HISS gives an O vacancy with added S near the interface of amorphous Al2O3 on amorphous In3GaZn2O8 (0.4 Å into the amorphous Al2O3 from interface 1) (remark: one site in one model; shallow levels aren't counted; the passivant doesn't stay bonded at the defect; its depth differs with its charge) a stable charge with the Fermi level at the VBM of amorphous In3GaZn2O8 of 4 e and a stable charge with the Fermi level at the CBM of amorphous In3GaZn2O8 of 0.00 e.
HISS gives an O vacancy with added NH near the interface of amorphous HfO2 on amorphous In3GaZn2O8 (0.5 Å into the amorphous In3GaZn2O8 from interface 1) (remark: one site in one model; shallow levels aren't counted; the passivant doesn't stay bonded at the defect; includes a wider rearrangement of the stack) a stable charge with the Fermi level at the VBM of amorphous In3GaZn2O8 of 4 e and a stable charge with the Fermi level at the CBM of amorphous In3GaZn2O8 of 0.00 e.